crystal & symmetry & case & theory & remark & result \\
\hline
Ge5Pb3 & Pm & - & PBE & - & N(E) within ~0.4 eV of E_F 0.213 states/eV per atom; shear modulus (VRH average) 20.61 GPa; polycrystalline Young's modulus (Hill) 52.70 GPa; VRH Poisson's ratio 0.278; aggregate compressional wave velocity V_P 3.197 km s⁻¹; transverse acoustic velocity v_T in polycrystalline form 1.772 km s⁻¹ \\
C3Ge3NbSi5 & P3m1 & - & PBEsol & - & N(E) within ~0.4 eV of E_F 0.306 states/eV per atom \\
spinel LiO4Ti2 & - & +1.5% biaxial strain parallel to (001), zero out-of-plane strain & GFN1-xTB (tight binding) & - & N(E) within ~0.4 eV of E_F 0.520 states/eV per atom; strain energy 3.458 meV per atom; average in-plane stress (tensile positive) 4.175 GPa \\
CGe2Si2Sn & P3m1 & under uniaxial strain of -1% in the [0001] direction & r²SCAN & doubtful & N(E) within ~0.4 eV of E_F 0.087 states/eV per atom \\
HfMo2N3 & P6_3/mmc & +3% equibiaxial strain in (11-20) & PBEsol & - & N(E) within ~0.4 eV of E_F 0.355 states/eV per atom; strain energy 39.01 meV per atom; average in-plane stress (tensile positive) 19.83 GPa \\
L10 iron palladium & - & nonmagnetic calculation & r²SCAN+rVV10 & - & N(E) within ~0.4 eV of E_F 2.079 states/eV per atom \\
Hf2S10Zr3 & I4/mmm & - & PBE & - & N(E) within ~0.4 eV of E_F 0.206 states/eV per atom \\
HfS4V & C2/m & AFM stacking of FM (010) layers & PBE & - & N(E) within ~0.4 eV of E_F 0.484 states/eV per atom; largest local spin magnetic moment μ_spin 1.297 μ_B \\
CaFe4O8Zn & R3m & [1-100] axis strained by -4.5%, remaining dimensions unchanged & PBE & doubtful: the cells may differ in a second way, such as a distortion that only some of them made, so their differences needn't come from the stated change & N(E) within ~0.4 eV of E_F 0.489 states/eV per atom; near-E_F spin polarization -22.24 %; largest local spin magnetic moment μ_spin 3.567 μ_B; strain energy 15.16 meV per atom; uniaxial stress σ (positive in tension) -8.695 GPa \\
S4SbV & P6_3/mmc & at the lattice parameters of SbVSe4 & vdW-DF-C09 & - & N(E) within ~0.4 eV of E_F 0.663 states/eV per atom; near-E_F spin polarization 53.67 %; largest local spin magnetic moment μ_spin 1.219 μ_B \\
La5Pb3 & P6_3/mcm & - & PBEsol & - & N(E) within ~0.4 eV of E_F 1.093 states/eV per atom \\
Pu2C3-type lanthanum sesquicarbide & - & under uniaxial strain of -1% in the [111] direction & PBE & doubtful: the cells may differ in a second way, such as a distortion that only some of them made, so their differences needn't come from the stated change & N(E) within ~0.4 eV of E_F 0.605 states/eV per atom; strain energy -1.402 meV per atom; uniaxial stress σ (positive in tension) -0.264 GPa \\
VAsCl & Amm2 & -4.5% biaxial strain in the (100) plane & rVV10 & - & N(E) within ~0.4 eV of E_F 0.593 states/eV per atom; near-E_F spin polarization 2.05 % \\
CoFe3Ni4Pd4 & Pmm2 & -0.8% equibiaxial strain in (001) & PBEsol & - & N(E) within ~0.4 eV of E_F 0.836 states/eV per atom; near-E_F spin polarization -58.18 %; largest local spin magnetic moment μ_spin 3.074 μ_B; strain energy 1.451 meV per atom; average in-plane stress (tensile positive) -2.550 GPa \\
YBCO (YBa2Cu3O7) & - & - & PBEsol & doubtful & N(E) within ~0.4 eV of E_F 0.326 states/eV per atom \\
molybdenum diselenide & Pa-3 & at the lattice parameters of RuSe2 & PBE & - & N(E) within ~0.4 eV of E_F 0.767 states/eV per atom; near-E_F spin polarization -0.14 %; largest local spin magnetic moment μ_spin 0.880 μ_B \\